We ran r²SCAN on a hydrogen interstitial complexed with a substitutional titanium impurity at the gallium site (H$_{i}$–Ti$_{Ga}$) in monoclinic Ga$_{2}$O$_{3}$ (charge +1, at a 6-fold site of Ga, C1 symmetry, atom: the defect's H, with 1 O as neighbours) and found that its ω$_{E}$ (stiffest axis, all other atoms clamped) is 3282 1/cm, its Einstein-oscillator wavenumber ν̃_E for one atom vibrating along its second-stiffest axis in an otherwise rigid lattice is 1103 1/cm and its single-atom vibrational frequency in the softest direction with all other atoms frozen is 668 1/cm. We ran r²SCAN on a substitutional nitrogen impurity at the sulfur site complexed with a substitutional nitrogen impurity at the sulfur site (N$_{S}$–N$_{S}$) in tungstenite (WS$_{2}$) [P6$_{3}$/mmc, No. 194] (2H polytype, at the measured lattice, charge 0, Cs symmetry, atom: the other of the defect's two N, with 3 W as neighbours) and found that its ω$_{E}$ (stiffest axis, all other atoms clamped) is 599 1/cm, its Einstein-oscillator wavenumber ν̃_E for one atom vibrating along its second-stiffest axis in an otherwise rigid lattice is 585 1/cm and its single-atom vibrational frequency in the softest direction with all other atoms frozen is 566 1/cm. We ran RPBE at r2SCAN's lattice on a substitutional silicon impurity at the aluminum site (Si$_{Al}$) in wurtzite AlN (charge -1, Cs symmetry, atom: the defect's Si, with 3 N and 2 Al as neighbours) and found that its ω$_{E}$ (stiffest axis, all other atoms clamped) is 514 1/cm. We ran HSE06 at r2SCAN's lattice on B on C's site next to S on C's site in 4H-SiC [P63mc] (4H polytype, charge 0, C1 but nearly Cs symmetry, atom: the defect's B, with 4 Si as neighbours) and found that its ω$_{E}$ (stiffest axis, all other atoms clamped) is 863 1/cm. When a gallium vacancy complexed with a substitutional silicon impurity at the indium site (V$_{Ga}$–Si$_{In}$) in CuAu-I ordered InGaAs$_{2}$ (In and Ga in alternate (001) planes (the real alloy is mostly random), charge -2, C1 symmetry, atom: the defect's Si, with 4 As as neighbours) is calculated with r²SCAN, the ω$_{E}$ (stiffest axis, all other atoms clamped) is 346 1/cm, the Einstein-oscillator wavenumber ν̃_E for one atom vibrating along its second-stiffest axis in an otherwise rigid lattice is 312 1/cm and the single-atom vibrational frequency in the softest direction with all other atoms frozen is 307 1/cm. When a hydrogen interstitial (H$_{i}$) in bixbyite Sc$_{2}$O$_{3}$ (charge -1, C3 symmetry, atom: the defect's H, with 4 Sc and 6 O as neighbours) is calculated with r²SCAN, the ω$_{E}$ (stiffest axis, all other atoms clamped) is 1234 1/cm, the Einstein-oscillator wavenumber ν̃_E for one atom vibrating along its second-stiffest axis in an otherwise rigid lattice is 1231 1/cm and the single-atom vibrational frequency in the softest direction with all other atoms frozen is 920 1/cm. When a substitutional nitrogen impurity at the oxygen site complexed with a substitutional nitrogen impurity at the oxygen site (N$_{O}$–N$_{O}$) in monoclinic ZrO$_{2}$ (charge +1, at a 3-fold site of O, C1 symmetry, atom: the other of the defect's two N, with 1 N and 2 Zr as neighbours) is calculated with r²SCAN, the ω$_{E}$ (stiffest axis, all other atoms clamped) is 848 1/cm, the Einstein-oscillator wavenumber ν̃_E for one atom vibrating along its second-stiffest axis in an otherwise rigid lattice is 563 1/cm and the single-atom vibrational frequency in the softest direction with all other atoms frozen is 325 1/cm. We ran r²SCAN on an oxygen vacancy complexed with a substitutional sulfur impurity at the oxygen site (V$_{O}$–S$_{O}$) in wurtzite ZnO (charge 0, Cs symmetry, atom: the defect's S, with 4 Zn as neighbours) and found that its ω$_{E}$ (stiffest axis, all other atoms clamped) is 332 1/cm, its Einstein-oscillator wavenumber ν̃_E for one atom vibrating along its second-stiffest axis in an otherwise rigid lattice is 328 1/cm and its single-atom vibrational frequency in the softest direction with all other atoms frozen is 323 1/cm. We ran GGA-PBEsol on Mg on B's site next to N on B's site in h-BN [P63/mmc] (at the measured lattice, charge +1, C1 symmetry, atom: the defect's N, with 3 N as neighbours) and found that its ω$_{E}$ (stiffest axis, all other atoms clamped) is 1181 1/cm. When a hydrogen interstitial complexed with a substitutional magnesium impurity at the titanium site (H$_{i}$–Mg$_{Ti}$) in tetragonal SrTiO$_{3}$ (charge -1, Cs symmetry, atom: the defect's Mg, with 6 O and 1 H as neighbours) is calculated with r²SCAN (remark: the perfect host has unstable modes in r2SCAN), the ω$_{E}$ (stiffest axis, all other atoms clamped) is 430 1/cm, the Einstein-oscillator wavenumber ν̃_E for one atom vibrating along its second-stiffest axis in an otherwise rigid lattice is 383 1/cm and the single-atom vibrational frequency in the softest direction with all other atoms frozen is 380 1/cm. We ran r²SCAN on a native oxygen interstitial complexed with a native oxygen interstitial (O$_{i}$–O$_{i}$) in HfO$_{2}$ [Pca2$_{1}$, No. 29] (charge -4, at a 3-fold site of O, C1 symmetry, atom: the defect's O with the longer distance to its nearest Hf, with 3 Hf and 4 O as neighbours) and found that its ω$_{E}$ (stiffest axis, all other atoms clamped) is 712 1/cm, its Einstein-oscillator wavenumber ν̃_E for one atom vibrating along its second-stiffest axis in an otherwise rigid lattice is 530 1/cm and its single-atom vibrational frequency in the softest direction with all other atoms frozen is 365 1/cm. We ran r²SCAN on a native oxygen interstitial complexed with a native oxygen interstitial (O$_{i}$–O$_{i}$) in bixbyite In$_{2}$O$_{3}$ (charge -2, C1 symmetry, atom: the defect's O nearest to In, with 4 In and 6 O as neighbours) and found that its ω$_{E}$ (stiffest axis, all other atoms clamped) is 549 1/cm, its Einstein-oscillator wavenumber ν̃_E for one atom vibrating along its second-stiffest axis in an otherwise rigid lattice is 535 1/cm and its single-atom vibrational frequency in the softest direction with all other atoms frozen is 446 1/cm. We ran r²SCAN on a substitutional phosphorus impurity at the tellurium site complexed with a substitutional chlorine impurity at the tellurium site (P$_{Te}$–Cl$_{Te}$) in cubic CdTe (charge 0, Cs symmetry, atom: the defect's Cl, with 3 Cd as neighbours) and found that its ω$_{E}$ (stiffest axis, all other atoms clamped) is 127 1/cm, its Einstein-oscillator wavenumber ν̃_E for one atom vibrating along its second-stiffest axis in an otherwise rigid lattice is 122 1/cm and its single-atom vibrational frequency in the softest direction with all other atoms frozen is 89 1/cm. We ran r²SCAN on a substitutional silicon impurity at the yttrium site complexed with a substitutional fluorine impurity at the oxygen site (Si$_{Y}$–F$_{O}$) in bixbyite Y$_{2}$O$_{3}$ (charge -2, C1 symmetry, atom: the defect's Si, with 2 O as neighbours) (remark: the structure may be metastable in r2SCAN) and found that its ω$_{E}$ (stiffest axis, all other atoms clamped) is 421 1/cm, its Einstein-oscillator wavenumber ν̃_E for one atom vibrating along its second-stiffest axis in an otherwise rigid lattice is 389 1/cm and its single-atom vibrational frequency in the softest direction with all other atoms frozen is 233 1/cm. When Al on Zn's site next to P on Te's site in ZnTe [F-43m] (charge 0, C3v symmetry, atom: the defect's P, with 1 Al and 3 Zn as neighbours) is calculated with r²SCAN (remark: the defect has a further local mode, which wasn't calculated; further local modes may be missing), the ω$_{E}$ (stiffest axis, all other atoms clamped) is 319 1/cm, the Einstein-oscillator wavenumber ν̃_E for one atom vibrating along its second-stiffest axis in an otherwise rigid lattice is 296 1/cm and the single-atom vibrational frequency in the softest direction with all other atoms frozen is 296 1/cm. We ran r²SCAN on a nitrogen vacancy complexed with a substitutional phosphorus impurity at the nitrogen site (V$_{N}$–P$_{N}$) in hexagonal GaN (charge +3, Cs symmetry, atom: the defect's P, with 4 Ga as neighbours) and found that its ω$_{E}$ (stiffest axis, all other atoms clamped) is 476 1/cm, its Einstein-oscillator wavenumber ν̃_E for one atom vibrating along its second-stiffest axis in an otherwise rigid lattice is 392 1/cm and its single-atom vibrational frequency in the softest direction with all other atoms frozen is 376 1/cm. When N on C's site next to Sn on C's site in C [Fd-3m] (charge -1, Cs symmetry, atom: the defect's N, with 2 C and 1 Sn as neighbours) is calculated with r²SCAN, the ω$_{E}$ (stiffest axis, all other atoms clamped) is 1271 1/cm, the Einstein-oscillator wavenumber ν̃_E for one atom vibrating along its second-stiffest axis in an otherwise rigid lattice is 1057 1/cm and the single-atom vibrational frequency in the softest direction with all other atoms frozen is 571 1/cm. We ran r²SCAN on a hydrogen interstitial complexed with a hydrogen interstitial (H$_{i}$–H$_{i}$) in hexagonal La$_{2}$O$_{3}$ [P-3m1, No. 164] (charge 0, C2h symmetry, atom: the other of the defect's two H, with 1 H and 3 La as neighbours) and found that its ω$_{E}$ (stiffest axis, all other atoms clamped) is 3016 1/cm, its Einstein-oscillator wavenumber ν̃_E for one atom vibrating along its second-stiffest axis in an otherwise rigid lattice is 673 1/cm and its single-atom vibrational frequency in the softest direction with all other atoms frozen is 641 1/cm. When a substitutional aluminum impurity at the hafnium site (Al$_{Hf}$) in HfZrO$_{4}$ [Pc, No. 7] (polar orthorhombic phase, Hf and Zr in alternate (001) planes, charge -1, C1 symmetry, atom: the defect's Al, with 6 O as neighbours) is calculated with HSE06 at r2SCAN's lattice, the highest single-atom vibrational wavenumber in a 96-site cell with one k-point and all other atoms frozen is 376 1/cm. When a phosphorus-on-indium antisite complexed with a substitutional carbon impurity at the phosphorus site (P$_{In}$–C$_{P}$) in cubic InP [F-43m, No. 216] (charge -1, C3v symmetry, atom: the defect's P, with 1 C and 3 P as neighbours) is calculated with r²SCAN, the ω$_{E}$ (stiffest axis, all other atoms clamped) is 386 1/cm, the Einstein-oscillator wavenumber ν̃_E for one atom vibrating along its second-stiffest axis in an otherwise rigid lattice is 264 1/cm and the single-atom vibrational frequency in the softest direction with all other atoms frozen is 264 1/cm. We ran r²SCAN on a hydrogen interstitial complexed with a beryllium vacancy (H$_{i}$–V$_{Be}$) in wurtzite BeO (charge 0, C1 symmetry, atom: the defect's H, with 1 O as neighbours) (remark: a nearby empty level may soften the modes too much) and found that its ω$_{E}$ (stiffest axis, all other atoms clamped) is 3266 1/cm, its Einstein-oscillator wavenumber ν̃_E for one atom vibrating along its second-stiffest axis in an otherwise rigid lattice is 1004 1/cm and its single-atom vibrational frequency in the softest direction with all other atoms frozen is 814 1/cm. We ran r²SCAN on a substitutional silicon impurity at the aluminum site complexed with a substitutional carbon impurity at the aluminum site (Si$_{Al}$–C$_{Al}$) in alpha-Al$_{2}$O$_{3}$ (charge -1, C1 symmetry, atom: the defect's C, with 2 O and 1 Si as neighbours) and found that its ω$_{E}$ (stiffest axis, all other atoms clamped) is 1018 1/cm, its Einstein-oscillator wavenumber ν̃_E for one atom vibrating along its second-stiffest axis in an otherwise rigid lattice is 762 1/cm and its single-atom vibrational frequency in the softest direction with all other atoms frozen is 636 1/cm. When a boron vacancy complexed with a substitutional carbon impurity at the arsenic site (V$_{B}$–C$_{As}$) in c-BAs (charge 0, C3v symmetry, atom: the defect's C, with 3 B as neighbours) is calculated with r²SCAN (remark: a nearby empty level may soften the modes too much; another spin is lower in r2SCAN), the ω$_{E}$ (stiffest axis, all other atoms clamped) is 730 1/cm, the Einstein-oscillator wavenumber ν̃_E for one atom vibrating along its second-stiffest axis in an otherwise rigid lattice is 727 1/cm and the single-atom vibrational frequency in the softest direction with all other atoms frozen is 535 1/cm. When a fluorine interstitial complexed with nitrogen at a substitutional site (F$_{i}$–N$_{Ge}$) in diamond-cubic Ge [Fd-3m, No. 227] (at the measured lattice, charge 0, C1 but nearly Cs symmetry, atom: the defect's F, with 1 Ge as neighbours) is calculated with r²SCAN (remark: the structure may be metastable in r2SCAN), the ω$_{E}$ (stiffest axis, all other atoms clamped) is 563 1/cm, the Einstein-oscillator wavenumber ν̃_E for one atom vibrating along its second-stiffest axis in an otherwise rigid lattice is 113 1/cm and the single-atom vibrational frequency in the softest direction with all other atoms frozen is 86 1/cm. When interstitial N in zinc-blende GaAs [F-43m] (charge -1, Cs symmetry, atom: the defect's N, with 1 As and 2 Ga as neighbours) is calculated with r²SCAN, the ω$_{E}$ (stiffest axis, all other atoms clamped) is 772 1/cm, the Einstein-oscillator wavenumber ν̃_E for one atom vibrating along its second-stiffest axis in an otherwise rigid lattice is 588 1/cm and the single-atom vibrational frequency in the softest direction with all other atoms frozen is 139 1/cm. We ran RPBE at r2SCAN's lattice on a nickel interstitial complexed with aluminum at a substitutional site (Ni$_{i}$–Al$_{Si}$) in diamond cubic Si (charge -1, Cs symmetry, atom: the defect's Al, with 4 Si and 1 Ni as neighbours) and found that its highest single-atom vibrational wavenumber in a 64-site cell with one k-point and all other atoms frozen is 417 1/cm. We ran r²SCAN on a vacancy of F next to interstitial H in CaF2 [Fm-3m] (charge 0, Td symmetry, atom: the defect's H, with 4 Ca and 6 F as neighbours) (remark: the H fills the vacancy) and found that its ω$_{E}$ (stiffest axis, all other atoms clamped) is 951 1/cm, its Einstein-oscillator wavenumber ν̃_E for one atom vibrating along its second-stiffest axis in an otherwise rigid lattice is 947 1/cm and its single-atom vibrational frequency in the softest direction with all other atoms frozen is 945 1/cm. When a hydrogen interstitial complexed with a substitutional sulfur impurity at the phosphorus site (H$_{i}$–S$_{P}$) in cubic GaP (charge 0, C3v symmetry, atom: the defect's S, with 3 Ga as neighbours) is calculated with r²SCAN, the ω$_{E}$ (stiffest axis, all other atoms clamped) is 284 1/cm, the Einstein-oscillator wavenumber ν̃_E for one atom vibrating along its second-stiffest axis in an otherwise rigid lattice is 284 1/cm and the single-atom vibrational frequency in the softest direction with all other atoms frozen is 210 1/cm. When a fluorine interstitial complexed with a substitutional aluminum impurity at the silicon site (F$_{i}$–Al$_{Si}$) in α-quartz SiO$_{2}$ [P3$_{2}$21, No. 154] (charge -1, C1 symmetry, atom: the defect's F, with 1 Si and 1 O as neighbours) is calculated with r²SCAN, the ω$_{E}$ (stiffest axis, all other atoms clamped) is 497 1/cm, the Einstein-oscillator wavenumber ν̃_E for one atom vibrating along its second-stiffest axis in an otherwise rigid lattice is 333 1/cm and the single-atom vibrational frequency in the softest direction with all other atoms frozen is 226 1/cm.